Formula & Space group & System & Method & Result \\
\hline
CuSnPSe & #160 & - & r²SCAN+rVV10 & crystal density 5.34 g/cm3; energy relative to competing phases 86 meV/atom; energy of cohesion 3.69 eV atom⁻¹; DOS at E$_F$ 0.05 per eV per atom \\
Sb$_3$O$_2$F$_5$ & #13 & - & HSE06+D3 & total magnetic moment per atom 0.0 μB/atom \\
fluorite-type cobalt disilicide & - & (111) surface plane & RPBE & O adsorption energy (RPBE) 0.11 eV; N adsorption energy (RPBE) 0.75 eV; nitrogen adsorption energy minus oxygen adsorption energy calculated with the RPBE functional 0.635 eV \\
Ni7Sn & P-6m2 & - & r²SCAN & crystal density 9.45 g/cm3; energy relative to competing phases 85 meV/atom; energy of cohesion 4.46 eV atom⁻¹; DOS at E$_F$ 1.19 per eV per atom \\